formula, system, method, remark, e²qQ/h for ⁶⁹Ga [MHz], EFG asymmetry (Vxx − Vyy)/Vzz, spin density integrated over the atom's Voronoi cell [electrons], s-projected spin magnetization within the atom's PAW sphere [electrons], p-projected spin magnetization within the atom's PAW sphere [electrons], atomic d spin population ρd (PAW sphere) [electrons]
gallium mononitride, "F_N-V_Ga pair, charge +2, spin 3/2, about Cs symmetry, nucleus: Ga with 4 N at 1.93 to 1.95 Å, 1.94 Å from the atom with the most spin, mean of 2 alike", HSE06 hybrid DFT, a state with opposed spins is lower; the ground state is unsure, 12.6, 0.16, -0.005, -0.006, -0.011, 0.009